DFT results

With r²SCAN, we obtain for ordered Ti4Al0.5Ga2.5 (C2/m) a ΔEf of -0.49 eV per atom.
Calculations on Hf5CN4 (I4/mmm) with N12 (remark: doubtful: it includes the strain energy of another functional's geometry) yield a ΔEf of -1.57 eV per atom.
Calculations on Mn2Rh3Ge (P-3m1) with MACE-MPA-0 (machine-learned potential) yield a ΔEf of -0.40 eV per atom.
With vdW-DF-cx, we obtain for MgCd3Zn2S6 (P31m) (remark: doubtful: it includes the strain energy of another functional's geometry) a ΔEf of -0.87 eV per atom.